First-principles data

Q: What does rev-vdW-DF2 give for CH3OH on (0001)-oriented ruthenium with a preadsorbed MeCp density of 1.9 × 10¹⁴ cm⁻² (surface cell area 1.59 nm²)?
A: The closest O(ads)–Ru(surf) contact is 2.37 Å, the intramolecular C–H bond length of the adsorbed species is 1.10 Å, the intramolecular C–O bond length of the adsorbed species is 1.44 Å and the intramolecular O–H bond length of the adsorbed species is 0.99 Å.